First-principles data

When Cu1 Ni2 O4 [Cmmm] is calculated with r2SCAN, the formation enthalpy is -0.83 eV atom⁻¹.
When Na1 Nb1 S1 Te1 [R3m] is calculated with r2SCAN, the formation enthalpy is -1.05 eV atom⁻¹.
We ran HSE06+D3 on Br1 In1 Sb2 Se4 [C2/m] and found that its formation enthalpy is -0.48 eV atom⁻¹.
We ran r2SCAN on C2 Ti1 W1 [R-3m] and found that its formation enthalpy is -0.50 eV atom⁻¹.
When Ca1 S2 Tl2 [P-3m1] is calculated with r²SCAN+rVV10, the formation enthalpy is -1.23 eV atom⁻¹.
When SrPdN [P63/mmc] is calculated with r2SCAN, the formation enthalpy is -0.16 eV atom⁻¹.
When Cr1 Li1 Se2 [Pnnm] is calculated with r2SCAN, the formation enthalpy is -1.01 eV atom⁻¹.
When Ge3Si [I-42d] is calculated with r2SCAN, the formation enthalpy is 0.01 eV atom⁻¹.
When Li2BiSb [Fm-3m] is calculated with r2SCAN, the formation enthalpy is -0.37 eV atom⁻¹.
When Ba2 Ca1 O9 Ti3 [Pmm2] is calculated with LDA, the formation enthalpy is -3.49 eV atom⁻¹.
When F2 O3 Rb6 Te2 [R3m] is calculated with r2SCAN, the formation enthalpy is -1.89 eV atom⁻¹.
When RbPd2As2 [C2/m] is calculated with r²SCAN+rVV10, the formation enthalpy is -0.52 eV atom⁻¹.